Simulation summary

[DFT (r2SCAN)] La₆ZnSi₂ (space group Immm): atomic volume = 30 Å^3/atom